NiC<sub>2</sub>N<sub>2</sub>Se<sub>2</sub> (No. 12)
functional: LDA+U
volume per atom: 16.3 Å3/atom

Al<sub>4</sub>NSb<sub>3</sub> (No. 121), uniaxial strain ∥ [110]: +4.5%
functional: MACE-MPA-0 (machine-learned potential)
volume per atom: 23.7 Å3/atom

MnGaGe (No. 129), uniaxial strain ∥ [100]: -2.4%
functional: MACE-MPA-0 (machine-learned potential)
volume per atom: 14.8 Å3/atom

Sc<sub>2</sub>TiZn (No. 123)
functional: DFT-PBEsol
volume per atom: 18.9 Å3/atom

Zr<sub>2</sub>CoSi<sub>2</sub> (No. 12)
functional: PET-MAD-S 1.6 (machine-learned potential)
volume per atom: 15.9 Å3/atom

Al2CO (P-4m2)
functional: DFT-r2SCAN
volume per atom: 11.1 Å3/atom

AgCuHgGeSe<sub>4</sub> (No. 82)
functional: PET-MAD-S 1.6+D3(BJ) (machine-learned potential)
volume per atom: 24.4 Å3/atom

gold(III) phosphate (No. 82)
functional: mBEEF
volume per atom: 12.8 Å3/atom